| compound | symmetry | functional | result |
|---|---|---|---|
| Heusler SnPd₂Er | - | r2SCAN | volume-specific absorption cross-section σ_abs/V of a small sphere in H₂O (400–700 nm) 25 μm²/μm³; volume-specific absorption cross-section σ_abs/V of a small sphere in H₂O (700–1350 nm) 5.8 μm²/μm³ |
| WTiCaO₆ | P3̄1c, No. 163 | r2SCAN | number of electrons in occupied 3d states per Ti atom 1.9; VBM-referenced center of mass of the occupied Ti 3d partial DOS -2.90 eV; number of electrons in occupied 5d states per W atom 3.0; VBM-referenced center of mass of the occupied W 5d partial DOS -4.08 eV; number of electrons in occupied 2p states per O atom 4.9; VBM-referenced center of mass of the occupied O 2p partial DOS -1.98 eV |
| Hf2VPt9 | P4/mmm | r2SCAN | abs(m_spin) on V (SOC) 1.74 Bohr magnetons; total spin magnetization with SOC 1.63 μB per formula unit |
| HfSrS₃ | Pmc2₁, No. 26 | r2SCAN | effective mass of electrons 0.33 m_0 |